Computed values

crystal	space group	method	remark	result	measured
BiMnO3	C2/c	optB86b-vdW	the same as without the splitting, since it is a metal in optB86b-vdW	highest zone-center phonon frequency with LO-TO splitting 523 cm-1	-
pyrophanite (TiMnO₃)	R3̄	r²SCAN+U, harmonic	with Born charges and ε∞ in PBEsol+U	highest zone-center phonon frequency with LO-TO splitting 729 cm-1	-
cubic TaKO₃	-	PBE+D3	-	highest zone-center phonon frequency with LO-TO splitting 782 cm-1	-
1T-ZrS2	P-3m1	DFT (LDA)	-	highest zone-center phonon frequency with LO-TO splitting 347 cm-1	-
orthorhombic FeYO₃	-	DFT (LDA)	the same as without the splitting, since it is a metal in LDA	highest zone-center phonon frequency with LO-TO splitting 632 cm-1	-
SrFe2As2	I4/mmm	MS2	the same as without the splitting, since it is a metal in MS2	highest zone-center phonon frequency with LO-TO splitting 268 cm-1	-
chalcopyrite FeCuS₂	-	HSEsol	-	highest zone-center phonon frequency with LO-TO splitting 405 cm-1	-
WTe₂	Pmn2₁	revPBE+D3	the same as without the splitting, since it is a metal in revPBE+D3	highest zone-center phonon frequency with LO-TO splitting 238 cm-1	-
MnTbO₃	Pnma	revPBE+D3	-	highest zone-center phonon frequency with LO-TO splitting 666 cm-1	-
spinel ZnCr2S4	Fd-3m	BLYP	-	highest zone-center phonon frequency with LO-TO splitting 353 cm-1	-
α-Sn	Fd3̄m	rev-vdW-DF2	the same as without the splitting, since it has no polar mode	highest zone-center phonon frequency with LO-TO splitting 175 cm-1	zone-centre LO phonon = 6 THz (α, 90 K, inelastic neutron scattering)
zinc blende AlP	F4̄3m	RPBE	-	highest zone-center phonon frequency with LO-TO splitting 477 cm-1; zone-center LO phonon frequency 477 cm-1	zone-centre LO phonon = 62 meV (listed as maximum phonon energy)
scheelite-type MoBaO₄	I4₁/a	B3LYP	-	highest zone-center phonon frequency with LO-TO splitting 913 cm-1	-
Ta4AlC3	P63/mmc	RPBE	the same as without the splitting, since it is a metal in RPBE	highest zone-center phonon frequency with LO-TO splitting 660 cm-1	-
rock salt EuS	Fm3̄m	vdW-DF-cx	the same as without the splitting, since it is a metal in vdW-DF-cx	highest zone-center phonon frequency with LO-TO splitting 221 cm-1	zone-centre LO phonon = 33 meV (approximate value)
AlNb₂C MAX phase	-	vdW-DF3-opt2	the same as without the splitting, since it is a metal in vdW-DF3-opt2	highest zone-center phonon frequency with LO-TO splitting 641 cm-1	-